formula & case & theory & remark & result \\
\hline
an isolated pair of neutral He and Pt atoms & lowest electronic state found, spin-unrestricted & scalar-relativistic r2SCAN & - & net unpaired electron count at an internuclear distance of 1.4 Å 0.00; net unpaired electron count at an internuclear distance of 1.5 Å 0.00; net unpaired electron count at an internuclear distance of 1.6 Å 0.00; net unpaired electron count at an internuclear distance of 1.8 Å 2; net unpaired electron count at an internuclear distance of 2 Å 2; net unpaired electron count at an internuclear distance of 2.2 Å 2 \\
free pair of neutral titanium and tungsten atoms & lowest state identified, spin-unrestricted SCF & scalar-relativistic CCSD(T) & unlike r2SCAN's & net unpaired electron count at an internuclear distance of 1.5 Å 0.00 \\